DFT results

trigonal HgGeSe in P3m1, Ga$_{Hg}$ center, with 11.1% gallium by DFT-HSE06 -> density of states within about 0.4 eV of the Fermi level 0.176 states/eV per atom
tetragonal hafnium ruthenium nickel silicide (HfRuNiSi$_2$) in I$\bar{4}$m2, Ni$_{Hf}^{0}$ center, 25-atom host supercell by BLYP -> density of states within about 0.4 eV of the Fermi level 0.476 states/eV per atom
Fe2RuNi2Cu in C2 by DFT-PBEsol -> density of states within about 0.4 eV of the Fermi level 1.094 states/eV per atom, spin polarisation near the Fermi level -1.64 %, largest spin moment on one atom 2.377 μB, energy of mixing from Ru3Ni2Cu and Fe3Ni2Cu in the C2 structure -6.470 meV/atom
tetragonal intermetallic SrZn$_3$Ga in I4mm, V$_{Ga}^{0}$ center, 25-atom host supercell by DFT-HSE06 -> density of states within about 0.4 eV of the Fermi level 0.379 states/eV per atom
trigonal zirconium vanadium antimonide (Zr$_6$VSb$_2$) in P31m, Va$_{Zr}^{0}$ center (11-fold site), 27-atom host supercell by DFT-HSE06 (remark: doubtful: the average over energy may be far from the value at the Fermi level itself, and can even change the other way) -> density of states within about 0.4 eV of the Fermi level 0.637 states/eV per atom
monoclinic lead cadmium tin telluride (Pb$_3$CdSn$_2$Te$_6$) in Pm, V$_{Te}^{0}$ center (next to 2 Cd, 2 Pb and 2 Sn), 24-atom host supercell by DFT-PBEsol -> density of states within about 0.4 eV of the Fermi level 0.209 states/eV per atom
Hf5Ge3 in P63/mcm, Mo substituting for Ge, 1 in 12 by DFT-HSE06 -> density of states within about 0.4 eV of the Fermi level 0.424 states/eV per atom
trigonal calcium bismuth nitride (Ca$_9$Bi$_3$N$_2$) in P$\bar{3}$m1, V$_{Ca}^{0}$ center (13-fold site), 28-atom host supercell by SCAN+rVV10 -> density of states within about 0.4 eV of the Fermi level 0.138 states/eV per atom